(0001)-oriented Bi2Cu4Sc3O6 surface (P-3m1, No. 164) by DFT-r2SCAN -> work function 4.2 eV
(101)-oriented Cs3LuH6 surface (P-1, No. 2) by DFT-r2SCAN -> semilocal IP 3.56 eV, E_vac − E_CBM (semilocal DFT) 0.50 eV
KSc4GeS4 (R-3m) by DFT-r2SCAN -> formation energy per atom -1.8 eV per atom
NbN (P-62m, No. 189) by a learned potential, on slabs that it relaxed and DFT didn't -> area-weighted surface energy of the Wulff shape (MLIP-relaxed slabs, no DFT relaxation) 3.07 J/m^2, percentage area of the dominant form in the equilibrium habit, from slabs optimised with a machine-learned interatomic potential and not DFT 45 %, equilibrium morphology flatness from MLFF-optimised slabs without DFT re-optimisation 1.2, equilibrium crystal shape (ECS) elongation from MLFF-relaxed slabs without DFT relaxation 1, Wulff particle sphericity Ψ (surface slabs relaxed by a machine-learning force field, not DFT) 0.96
21R-SiC (R3m) by DFT-HSE06 -> calculated E_gap 2.7 eV [experiment: band gap = 2.85 eV (21R)]
Ca3Al2Te2O12 (I41/acd, No. 142) by DFT-r2SCAN -> formation energy per atom -2.5 eV per atom
SrThO3 (R3c, No. 161) by r2SCAN, for one domain at 0 K -> magnitude of d33 along [001] 6.8 pC/N
SrLa2O4 (Fd-3m, No. 227) by DFT-r2SCAN -> cell volume per atom 20 Å^3/atom
SmNiGa (Pnma, No. 62) by DFT-r2SCAN -> formation energy per atom -0.6 eV per atom
(010)-oriented ordered ZnGa0.6Al0.4AsS surface (Pmm2, No. 25) by DFT-r2SCAN -> E_surf 0.5 J/m^2
TcIn15Al16Sb31Se (Cm) by r2SCAN+rVV10 -> max. atomic moment 3.11 μB, saturation magnetic polarisation Js 0.00 T, energy change from FM to the most stable non-FM ordering -8 meV per magnetic atom
Pd3As (I-4) by B3LYP -> formation energy per atom -0.4 eV per atom
Ni2BeSi (Fm-3m, No. 225) by DFT-r2SCAN -> net spin moment 0.0 Bohr magnetons per atom
MgHfNb6O11 (P21/m, No. 11) by r2SCAN0 -> calculated density 6.41 g/cm3, formation energy with respect to competing phases 94 meV/atom
Ti18Al5Sb6N9 (Cm, No. 8) by DFT-r2SCAN -> calculated density 5.36 g/cm3, formation energy with respect to competing phases 94 meV/atom, crystal binding energy relative to isolated atoms 5.36 eV per atom, DOS at EF 0.45 per eV per atom
Pr2Os2I (P63/mmc, No. 194) by r2SCAN+rVV10 -> calculated density 9.40 g/cm3, formation energy with respect to competing phases -72 meV/atom, DOS at EF 0.65 per eV per atom